First-principles data

| Crystal | System | Method | Remark | BDE at 0 K [eV] |
|---|---|---|---|---|
| gas-phase dissociation i-C4H10 → iBu + H | parent molecule: isobutane | B2GP-PLYP-D3(BJ)//ωB97X-D3(BJ) | not checked against measurements | 4.22 |
| the gas-phase dissociation GeOI2 → GeI2 + O | - | CCSD(T)//ωB97X-D3(BJ) | not checked against measurements | 3.67 |
| gas-phase dissociation Ru(allyl)Cl(CO) → RuCl(CO) + allyl | - | PBE0-D3(BJ)//ωB97X-D3(BJ) | not checked against measurements; a ground state's spin is unsure | 3.19 |
| gas-phase dissociation SiEtF3 → SiEtF2 + F | - | CCSD(T)//ωB97X-D3(BJ) | not checked against measurements | 7.10 |